Simulation summary

1. Zr2TiGeO8 in Cmm2, N incorporated on the O sublattice (N_O) (site 1 of 4), 1 of 16 replaced: MS1 total magnetization of the cell 1 μ_B, highest spin magnetic moment among all atomic sites 0.586 μ_B
2. MgAgAs-type TiPtGe, La incorporated on the Ti sublattice (La_Ti), 1 of 8 replaced: DFT (r2SCAN) (remark: doubtful: the moment doesn't fit the electron count, so bands are partly filled on this k-mesh) total magnetization of the cell 0.774 μ_B, highest spin magnetic moment among all atomic sites 0.082 μ_B
3. MgAl2Se4 in P-42m, As incorporated on the Se sublattice (As_Se), 1 of 16 replaced: r²SCAN+D4 total magnetization of the cell 1 μ_B, highest spin magnetic moment among all atomic sites 0.420 μ_B
4. Pb8S3Se4Te in P4/mmm, Cl incorporated on the Se sublattice (Cl_Se) (site 2 of 2), 1 of 8 replaced: PBE0 (remark: doubtful) total magnetization of the cell 0.000 μ_B, highest spin magnetic moment among all atomic sites 0.000 μ_B
5. La2FeAlO6 in C2/m, Zn incorporated on the Al sublattice (Zn_Al), 1 of 4 replaced: DFT (r2SCAN) (remark: not the ground state) total magnetization of the cell 19 μ_B, highest spin magnetic moment among all atomic sites 3.974 μ_B
6. K2TeBr4I2 in I4/m, neutral I-on-Te antisite defect (I_Te), 36 atoms per supercell: LAK total magnetization of the cell 1 μ_B, highest spin magnetic moment among all atomic sites 0.257 μ_B
7. Ca2MgO3 in P-3m1, As substituting for O (next to 3 Ca and 3 Mg), 1 in 12: PBEsol+SOC total magnetization of the cell 0.963 μ_B, highest spin magnetic moment among all atomic sites 0.280 μ_B, highest atom-resolved orbital moment mL in absolute value 0.025 μ_B
8. Ca4IrO6 in R-3c, Ge substituting for O, 1 in 24: DFT (LDA) total magnetization of the cell 1.998 μ_B, highest spin magnetic moment among all atomic sites 0.453 μ_B
9. Rb2ZrBr6 in I4/m, Ba substituting for Rb, 1 in 8: r²SCAN+D3(BJ) total magnetization of the cell 1 μ_B, highest spin magnetic moment among all atomic sites 0.179 μ_B
10. andalusite (Al2SiO5), Ni incorporated on the Al sublattice (Ni_Al) (6-fold site), 1 of 8 replaced: AM05 total magnetization of the cell 1 μ_B, highest spin magnetic moment among all atomic sites 0.754 μ_B
11. LiSrP in P-6m2, La incorporated on the Sr sublattice (La_Sr), 1 of 8 replaced: DFT (r2SCAN) total magnetization of the cell 1 μ_B, highest spin magnetic moment among all atomic sites 0.141 μ_B
12. Cu2ZnGeTe4 in I-4, Hf incorporated on the Zn sublattice (Hf_Zn), 1 of 4 replaced: hybrid DFT (HSE06) (remark: doubtful) total magnetization of the cell 0.250 μ_B, highest spin magnetic moment among all atomic sites 0.084 μ_B
13. BeZnS2 in I-42d, neutral Zn monovacancy (V_Zn), 32 atoms per supercell: DFT (LDA) (remark: doubtful) total magnetization of the cell 0.222 μ_B, highest spin magnetic moment among all atomic sites 0.029 μ_B
14. AgCrTiS4 in P2/m, neutral Cr-on-Ti antisite, 28-atom cell: DFT-PBEsol total magnetization of the cell 14 μ_B, highest spin magnetic moment among all atomic sites 2.527 μ_B
15. GaS in R-3m, vanadium incorporated on the S sublattice, 12.5% V doping: optPBE-vdW total magnetization of the cell 1 μ_B, highest spin magnetic moment among all atomic sites 1.153 μ_B
16. M-type GdTaO4 in C2/c, Au incorporated on the Ta sublattice (Au_Ta), 1 of 4 replaced: BEEF-vdW total magnetization of the cell 28 μ_B, highest spin magnetic moment among all atomic sites 6.757 μ_B
17. YNiO3 in Pnma, Cr substituting for Y, 1 in 8: r²SCAN+rVV10 total magnetization of the cell 11 μ_B, highest spin magnetic moment among all atomic sites 2.482 μ_B
18. Ga6AlP3As4 in Cm, Ti substituting for Ga (site 3 of 6), 1 in 18: SCAN+rVV10 total magnetization of the cell 1 μ_B, highest spin magnetic moment among all atomic sites 0.802 μ_B
19. CdCN2 in R-3m, Ti incorporated on the Cd sublattice (Ti_Cd), 1 of 16 replaced: DFT-PBEsol total magnetization of the cell 1.969 μ_B, highest spin magnetic moment among all atomic sites 1.052 μ_B
20. monazite-type BiPO4 in P21/c, Ge incorporated on the P sublattice (Ge_P), 1 of 4 replaced: DFT (LDA) (remark: doubtful: the moment doesn't fit the electron count, so bands are partly filled on this k-mesh) total magnetization of the cell 0.813 μ_B, highest spin magnetic moment among all atomic sites 0.155 μ_B
21. Zn3Ta2O8 in C2/c, Lu substituting for Ta, 1 in 4: DFT (r2SCAN) total magnetization of the cell 2 μ_B, highest spin magnetic moment among all atomic sites 0.651 μ_B
22. Mg2PN3 in Cmc21, Ga incorporated on the P sublattice (Ga_P), 1 of 6 replaced: DFT (LDA) (remark: doubtful: the moment doesn't fit the electron count, so bands are partly filled on this k-mesh) total magnetization of the cell 1.337 μ_B, highest spin magnetic moment among all atomic sites 0.191 μ_B
23. Mg4Zn4S5Te3 in P3m1, P incorporated on the S sublattice (P_S) (site 3 of 5), 1 of 15 replaced: DFT-PBEsol (remark: doubtful) total magnetization of the cell 0.244 μ_B, highest spin magnetic moment among all atomic sites 0.037 μ_B
24. Hf4SnS3Se7 in P3m1, Nb substituting for Hf (site 2 of 4), 1 in 12: r²SCAN+D3(BJ) total magnetization of the cell 1 μ_B, highest spin magnetic moment among all atomic sites 0.636 μ_B
25. Al3NP2 in P-4m2, Te incorporated on the P sublattice (Te_P) (site 3 of 3), 1 of 16 replaced: rev-vdW-DF2 (remark: doubtful) total magnetization of the cell 0.127 μ_B, highest spin magnetic moment among all atomic sites 0.002 μ_B
26. GaAl5P2As4 in P3m1, neutral Al-on-P antisite defect (Al_P) (next to 4 Al), 48 atoms per supercell: hybrid DFT (HSE06) (remark: doubtful) total magnetization of the cell 2 μ_B, calculated largest spacing between adjacent energy levels near the Fermi level 0.415 eV
27. LiH3NI in P21, neutral H vacancy (site 3 of 3), 24-atom cell: DFT (LDA) total magnetization of the cell 1 μ_B
28. Hf4S2Se5Te in Pm, neutral Se monovacancy (V_Se) (site 2 of 5), 48 atoms per supercell: HSE06+D3(BJ) (remark: doubtful) total magnetization of the cell 0.500 μ_B, highest spin magnetic moment among all atomic sites 0.061 μ_B
29. SiO2 in Pnnm, Ga incorporated on the Si sublattice (Ga_Si), 1 of 16 replaced: DFT-PBEsol total magnetization of the cell 1 μ_B, highest spin magnetic moment among all atomic sites 0.162 μ_B
30. Na2CdGeO4 in I-4, neutral Ge vacancy, 40-atom cell: DFT (r2SCAN) total magnetization of the cell 4 μ_B, highest spin magnetic moment among all atomic sites 0.962 μ_B
31. clinopyroxene MgGeO3 in C2/c, B substituting for Ge, 25% B: DFT (LDA) total magnetization of the cell 1 μ_B, highest spin magnetic moment among all atomic sites 0.730 μ_B
32. ramsdellite TiO2 in Pnma, In incorporated on the Ti sublattice (In_Ti), 1 of 8 replaced: AM05 (remark: doubtful) total magnetization of the cell 0.344 μ_B, highest spin magnetic moment among all atomic sites 0.064 μ_B